DFT results

Formula & Symmetry & System & Theory & N(E) within ~0.4 eV of E$_{F}$ [states/eV per atom] \\
\hline
CaScZn4 & F-43m & Lu substituting for Sc, 1 in 4 & rMS-RPBEl & 0.523 \\
La$_{2}$Ir$_{4}$AlSn$_{3}$ & #115 & neutral Al$_\text{Ir}$ (site 3 of 3), 30-atom host supercell & r2SCAN meta-GGA & 0.492 \\